amorphous In-Ga oxide (In:Ga = 1:2), O atom (bonded to 1 In and 2 Ga; 3.50 Å from the defect) at an O vacancy holding one H (charge -1; as H on metal; the missing O was bonded to 2 In and 1 Ga; nearest metals In at 1.6 Å, Ga at 1.8 Å, In at 2.5 Å, Ga at 3.1 Å and Ga at 3.3 Å) by DFT (r2SCAN) (remark: not checked against measurements; a learned potential made the glass; metals trap two of the electrons, and in HSE06 such forms are almost never as stable as charge +1; without the cell's charged background, about 0.2 eV higher per unit of positive charge; with the core hole its sign may differ) -> initial-state O 1s core-level binding energy shift relative to the O average in the defect-free film -0.57 eV, defect-induced initial-state shift in the O 1s binding energy of the same atom -0.34 eV
c-Si, platinum–sulfur defect pair (Pt_Si–S_Si), charge -1, spin 1/2, about Cs symmetry, nucleus: Si with 1 S at 2.20 Å and 3 Si at 2.32 to 2.39 Å, 3.73 Å from the atom with the most spin, mean of 2 alike by hybrid DFT (HSE06) (remark: this charge is never the stable one) -> site spin magnetisation (Voronoi-cell integration) 0.011 electrons, PAW-sphere s spin population of the atom 0.001 electrons, p-projected spin magnetization within the atom's PAW sphere 0.003 electrons, d-orbital spin population in the atom's PAW sphere 0.001 electrons
amorphous In-Ga-Zn oxide (In:Ga:Zn = 5:1:3), O atom (bonded to 3 In and 1 Zn at 2.00 to 2.25 Å), defect-free, quenched sample 5 by HSE06 on r2SCAN geometries (remark: such values missed their lab check; a learned potential made the glass) -> ¹⁷O quadrupolar coupling constant C_Q 5.05 MHz
periclase (MgO), osmium replacing magnesium (Os_Mg), charge +1, spin 1/2, about D4h symmetry, nucleus: O with 6 Mg at 2.07 to 2.11 Å, 4.69 Å from the atom with the most spin, mean of 8 alike by r2SCAN on HSE06 geometries -> ¹⁷O quadrupolar coupling constant CQ -0.13 MHz, site spin magnetisation (Voronoi-cell integration) 0.001 electrons
amorphous GaZnO_x (Ga/Zn = 5/1), O atom (bonded to 3 Ga at 1.89 to 1.96 Å) (the higher in coupling of 2 such), melt-quench model no. 4, without defects by HSE06 on r2SCAN geometries (remark: such values missed their lab check; a learned potential made the glass) -> ¹⁷O quadrupolar coupling constant C_Q 5.67 MHz
breakdown of RhCl(PF3)2* into RhCl(PF3)* and PF3* on an Rh(211) surface carrying a preadsorbed Al layer of 5.6 atoms per nm², surface cell area 1.78 nm² by harmonic transition-state theory on r2SCAN+rVV10//rev-vdW-DF2 (remark: the same calculation in rev-vdW-DF2 missed its lab check on clean surfaces' barriers; the slab's lower magnetic state isn't used; may be too fast, as any rise to the separated fragments isn't counted) -> log10 of the reaction probability per incident gas molecule at 300 °C 0.0
bare bixbyite Y2O3(111), recoil ejection of O from the surface, 25° off-normal (outward) kick at a random open azimuth on the outermost O atom, 3-fold O-Y bonded to the surface, 1.94 nm² surface cell at 0 K by r2SCAN molecular dynamics (remark: not checked against measurements) -> outward kinetic energy of escaped oxygen (estimated, 12.43 eV recoil) 0.21 eV, outward kinetic energy of escaped oxygen (estimated, 13.11 eV recoil) 0.80 eV, outward kinetic energy of escaped oxygen (estimated, 15.1 eV recoil) 2.54 eV
amorphous In2O3 (a-In2O3), In atom (bonded to 5 O; 2.74 Å from the defect) at interstitial H (charge -1; as a hydroxyl; nearest metals In at 2.3 Å, In at 2.7 Å, In at 2.7 Å, In at 2.8 Å and In at 3.1 Å) by DFT (r2SCAN) (remark: such values missed their lab check, which had only other elements; a learned potential made the glass; it may ionize in a larger cell; metals trap two of the electrons, and in HSE06 such forms are almost never as stable as charge +1; includes a lasting rearrangement of the glass) -> QCC C_Q for In-115 172 MHz, quadrupolar asymmetry parameter ηQ 0.88
wz-GaN:Sr,Hf with 8.33% Sr and 8.33% Hf as percentages of all cation sites, fully relaxed, single Ga40Sr4Hf4N48 SQS, single domain by r2SCAN+rVV10 -> clamped-ion piezoelectric constant e33 -0.85 C m⁻², e33 (internal-strain contribution) 1.77 C m⁻², unrelaxed-ion elastic constant C33 399 GPa
Si vacancy near the interface of coherently strained Ge on Si(001), d = 4.8 Å into Si from interface 1, 4 bonded Si neighbours by hybrid DFT (HSE06) (remark: one site in one model; one charge is only metastable; this method missed its lab check) -> (-1/-2) charge transition level above the Si VBM 0.86 eV, thermodynamic transition level (-1/-2), energy below the conduction band minimum of Si 0.27 eV
zinc blende ZnO with Li on 4.17% of the cation sites and Sc on 4.17% of the cation sites, stress-free, one quasi-random Zn44Li2Sc2O48 cell by DFT (LDA) (remark: the same calculation in HSE06 missed its lab check) -> computed electronic band gap (counting any defect levels) 0.83 eV
near-interfacial V_O defect with one N atom added, a-Al2O3 on a-InGaZnO4, depth in a-Al2O3 = 5.1 Å, relative to interface 2 by DFT (r2SCAN) (remark: one site in one model; one charge is only metastable; the defect moves or rebonds away from this site; a nearby site is lower; a lower state of another sort isn't counted; includes a wider rearrangement of the stack; an unsure charge correction; the same calculation in HSE06 missed its lab check) -> defect level (+4/+3) above EV of a-InGaZnO4 2.12 eV